Computed values

Crystal; Theory; Remark; Result
TcTi on amorphous ZrO2; DFT (r2SCAN); a learned potential made the glass; "electrode work function (WF) after interface cleavage 3.72 eV; work of adhesion Wad for rigid separation 3.62 J m-2"
Ag/a-ZrO2 interface; DFT (r2SCAN); a learned potential made the glass; "electrode work function (WF) after interface cleavage 4.05 eV; work of adhesion Wad for rigid separation 0.507 J m-2"
Co3Ir/a-HfO2 interface; DFT (r2SCAN); a learned potential made the glass; "electrode work function (WF) after interface cleavage 4.45 eV; work of adhesion Wad for rigid separation 2.04 J m-2"
Tc3Sc/a-Al2O3 interface; DFT (r2SCAN); a learned potential made the glass; "electrode work function (WF) after interface cleavage 3.26 eV; work of adhesion Wad for rigid separation 3.19 J m-2"
La3Al/a-HfO2 interface; DFT (r2SCAN); a learned potential made the glass; electrode work function (WF) after interface cleavage 2.69 eV
FeIr/a-Al2O3 interface; DFT (r2SCAN); a learned potential made the glass; "electrode work function (WF) after interface cleavage 4.66 eV; work of adhesion Wad for rigid separation 1.67 J m-2"
W3Pt/a-Al2O3 interface; DFT (r2SCAN); a learned potential made the glass; "electrode work function (WF) after interface cleavage 4.54 eV; work of adhesion Wad for rigid separation 2.28 J m-2"
CoNb/a-Al2O3 interface; DFT (r2SCAN); a learned potential made the glass; "electrode work function (WF) after interface cleavage 3.74 eV; work of adhesion Wad for rigid separation 2.71 J m-2"
Al3Ga/a-Al2O3 interface; DFT (r2SCAN); a learned potential made the glass; "electrode work function (WF) after interface cleavage 4.18 eV; work of adhesion Wad for rigid separation 1.58 J m-2"
Ta3Ir on amorphous HfO2; DFT (r2SCAN); a learned potential made the glass; "electrode work function (WF) after interface cleavage 3.97 eV; work of adhesion Wad for rigid separation 3.41 J m-2"
HfSb on amorphous Al2O3; DFT (r2SCAN); a learned potential made the glass; "electrode work function (WF) after interface cleavage 4.03 eV; work of adhesion Wad for rigid separation 1.08 J m-2"
Ca3Mo on amorphous Al2O3; DFT (r2SCAN); a learned potential made the glass; electrode work function (WF) after interface cleavage 2.78 eV
Ta3Lu/a-Al2O3 interface; DFT (r2SCAN); a learned potential made the glass; "electrode work function (WF) after interface cleavage 3.10 eV; work of adhesion Wad for rigid separation 3.50 J m-2"
In/a-HfO2 interface; DFT (r2SCAN); a learned potential made the glass; "electrode work function (WF) after interface cleavage 3.90 eV; work of adhesion Wad for rigid separation 0.403 J m-2"
Mo on amorphous ZrO2; DFT (r2SCAN); a learned potential made the glass; "electrode work function (WF) after interface cleavage 4.09 eV; work of adhesion Wad for rigid separation 2.83 J m-2"
MoOs/a-Al2O3 interface; DFT (r2SCAN); a learned potential made the glass; "electrode work function (WF) after interface cleavage 4.12 eV; work of adhesion Wad for rigid separation 2.29 J m-2"
Re3Sr/a-Al2O3 interface; DFT (r2SCAN); a learned potential made the glass; "electrode work function (WF) after interface cleavage 2.59 eV; work of adhesion Wad for rigid separation 1.79 J m-2"
CoZn/a-HfO2 interface; DFT (r2SCAN); a learned potential made the glass; "electrode work function (WF) after interface cleavage 4.09 eV; work of adhesion Wad for rigid separation 1.04 J m-2"
NiSc/a-HfSiO4 interface; DFT (r2SCAN); a learned potential made the glass; "electrode work function (WF) after interface cleavage 2.98 eV; work of adhesion Wad for rigid separation 2.36 J m-2"
Ta3Si on amorphous Al2O3; DFT (r2SCAN); a learned potential made the glass; "electrode work function (WF) after interface cleavage 3.96 eV; work of adhesion Wad for rigid separation 1.92 J m-2"
NbZr/a-HfO2 interface; DFT (r2SCAN); a learned potential made the glass; "electrode work function (WF) after interface cleavage 3.57 eV; work of adhesion Wad for rigid separation 3.46 J m-2"
AlCa on amorphous Al2O3; DFT (r2SCAN); a learned potential made the glass; "electrode work function (WF) after interface cleavage 2.70 eV; work of adhesion Wad for rigid separation 2.18 J m-2"
IrTi/a-Al2O3 interface; DFT (r2SCAN); a learned potential made the glass; "electrode work function (WF) after interface cleavage 3.56 eV; work of adhesion Wad for rigid separation 2.65 J m-2"
Au3Ni/a-HfO2 interface; DFT (r2SCAN); a learned potential made the glass; "electrode work function (WF) after interface cleavage 5.00 eV; work of adhesion Wad for rigid separation 0.907 J m-2"